| Compound | Symmetry | System | Functional | Solution energy of Cu [eV] | Solution enthalpy ΔH$_{sol}$ of Cu at the solid solubility limit [eV] | Lattice volume change per dissolved copper atom [Å3] | Change in heat of solution ΔH$_{sol}$ on going from the elemental reference to saturation [eV] |
|---|---|---|---|---|---|---|---|
| titanium vanadium carbide (Ti$_3$VC$_4$) | Pm$\bar{3}$m | dilute Cu impurity | r2SCAN | 2.53 | 2.53 | 9.2 | 0.00 |
| hafnium niobium boride (HfNbB$_2$) | Cmcm | dilute Cu impurity | r2SCAN | 1.84 | 2.30 | 9.8 | 0.46 |
| ScCoC2 | P4/nmm | dilute Cu solute | r2SCAN | 0.86 | 0.86 | 2.2 | 0.00 |
| Rh3Ir5 | P4/mmm | dilute Cu solute | r2SCAN | 0.11 | 0.11 | -2.1 | 0.00 |
| W4B3 | C2/m | dilute Cu solute | r2SCAN | 1.15 | 1.15 | -2.0 | 0.00 |
| hafnium titanium carbide (HfTiC$_2$) | R$\bar{3}$m | dilute Cu impurity | r2SCAN | 1.86 | 1.86 | 9.6 | 0.00 |
| W3B2 | P4/mbm | dilute Cu solute | r2SCAN | 0.28 | 0.28 | -4.3 | 0.00 |
| TiTaC2 | R-3m | dilute Cu solute | r2SCAN | 2.51 | 2.51 | 8.1 | 0.00 |